Calculated properties

Formula; Space group; Functional; ΔHf [eV per atom]
tetragonal Be3Hf2O7; P-421m, tetragonal; r²SCAN; -3.3
rhombohedral Ba2LuBiO6; R-3, rhombohedral; GGA-PBE; -2.4